GaAlBiSb (gallium aluminum bismuth antimonide) (Cc), applied [001]–[010] shear of +1.5%; PBEsol; calculated energy band gap 0.00 eV
intermetallic NiBi2 (C2/m), under an applied pressure of 0.5 GPa; PET-OMAD-S (machine-learned potential) (remark: without LO-TO splitting); highest Γ-point phonon frequency 208 cm-1